DFT results

crystal, space group, method, remark, "energy of mixing ΔE_mix (reference states: Cu5Zn4In and Cu5Zn4Sn, both in space group P4/mmm) [meV atom⁻¹]"
SnInZn8Cu10, I4/mmm, r²SCAN, doubtful: the cell and its end members may not have kept one structure, -1.291